Computed values

compound  symmetry  theory  remark  enthalpy of mixing ΔH_mix from the Pm-3m end members ScAl3 and ZrAl3 [meV per atom]
Al9Sc2Zr  P-3m1  HSE06  doubtful: it includes the strain energy of another functional's geometry  -1.87